First-principles data

Experimentally, CsH (Fm-3m) has a band gap of 4.4 eV (at zero pressure). According to an optimally tuned hybrid with spin-orbit coupling, rock-salt CsH in Fm-3m has a calculated band gap Eg of 4.70 eV. According to an independent-particle absorption spectrum (r2SCAN, shifted to HSE06's gap), Ba2LaInSe5 in Cmc21 (gap: HSE06, wavelength: 589, thickness: 500) has a calculated absorption onset relative to the band gap of 0.13 eV, a spread in the absorption edge across light polarizations of 0.11 eV, an absorption coefficient at 589 nm of 1.27 per μm and a photovoltaic efficiency limit for an absorber thickness of 500 nm of 19.8 %. At the PBE level, LaAuAs in P-3m1 shows a calculated band gap Eg of 0.00 eV. At the r2SCAN+U level, FeRaF6 in C2/m, no. 12 shows an atomic volume of 14.8 A^3/atom. At the r2SCAN+rVV10 level, Cs2GeI6 in Fm-3m, no. 225 shows a calculated density of 4.92 g cm⁻³, a signed distance to the hull of all other phases (positive above) of 33 meV atom⁻¹ and a cohesion energy of 2.53 eV per atom. According to spin-polarised G0W0@HSE06, CrO2H2 in C2/m, no. 12 (start: HSE06) has a separation between the conduction band edge and the lowest unoccupied d level in G₀W₀ starting from HSE06 of 1.44 eV. According to r2SCAN, AgPd2Mg in I4/mmm, no. 139 has an atomic volume of 15.8 A^3/atom. According to r2SCAN with spin-orbit coupling, BiTlK2Cl6 in Pc, no. 7 has a VBM spin splitting (r2SCAN) of 9 meV, a valence-band-edge Rashba constant calculated with r²SCAN of 0.07 eV Å, a fraction of the valence-band-edge spin texture along a single axis (r2SCAN) of 99 %, a r2SCAN overall share of valence-band-edge spins along a single axis of 99 % and a conduction-band-edge spin splitting calculated with r²SCAN of 22 meV. According to r2SCAN+U, NiAgF3 in C2/m, no. 12 has a max. atomic moment of 1.75 μB, a μ_0M_s of 0.00 T and a magnetic energy difference ΔE = E_other − EFM (lowest-energy other order) of -13 meV per magnetic atom. According to r2SCAN+U, Co3AsO8 in C2/m, no. 12 has a calculated density of 5.10 g cm⁻³ and a signed distance to the hull of all other phases (positive above) of 138 meV atom⁻¹. At the r2SCAN+rVV10 level, SOF4 in Imm2 shows a ΔEf of -1.68 eV per atom. According to r2SCAN, FeSb2O6 in P4_2/mnm, no. 136 (remark: the magnetic order is undecided) has a net magnetization of 0.46 μ_B/atom. According to r2SCAN, La2BaO4 in Fd-3m, no. 227 has a net magnetization of 0.00 μ_B/atom. At the PBEsol+DMFT at 600 K level, CrAsO4 in Cmcm (double counting: following, kelvin: 600) shows a magnetic-ion contribution to the states at the poorer edge of the DMFT gap (0 if there is no gap or a wide band sets it) of 78 % and an average long-lived magnetic moment of the Cr atoms from DMFT of 2.9 μB. According to r2SCAN+U, Co3Rb4F12 in C2/m, no. 12 (remark: the magnetic order is undecided) has a net magnetization of 0.26 μ_B/atom. At the r2SCAN+U level, NaMnGe2O6 in C2/c (element: Na) shows a mean binding energy of sodium in the compound of 4.02 eV per atom, an average open-circuit voltage (OCV) for full sodium removal of 4.02 V, a volume change upon sodium uptake relative to the sodium-free structure of 8.1 %, an E_hull of the fully Na-depleted phase (that phase excluded from the hull) of 122 meV atom⁻¹ and an average voltage for full Na extraction of 4.02 V. According to HSE06, Ac2TeSeF2 in P4/nmm has a calculated band gap Eg of 1.61 eV. At the PBE+U level, CoNiO2 in Fd-3m, no. 227 shows a calculated density of 6.34 g cm⁻³. According to r2SCAN, InPtEu in Pnma, no. 62 has a max. atomic moment of 6.75 μB, a μ_0M_s of 1.16 T, a spin polarization ratio at the Fermi energy (absolute value) of 41 % and a magnetic energy difference ΔE = E_other − EFM (lowest-energy other order) of 6 meV per magnetic atom. According to r2SCAN+U, Mn3Cs4Cl12 in Im-3m, no. 229 has a calculated band gap Eg of 0.00 eV. At the PBE level, PtIr2Hf in P4/mmm, no. 123 shows a bulk modulus K of 264 GPa. According to TASK, Ag3LiO2 in Ibam, no. 72 has a calculated TASK band gap indirectness (E_dir − Eg) of 0.00 eV. According to HSE06, TlCs2PCl6 in Fm-3m, no. 225 has a calculated band gap Eg of 1.66 eV. At the r2SCAN level, Lu3Rb2SbS4 in R-3m, no. 166 shows an atomic volume of 26.7 A^3/atom.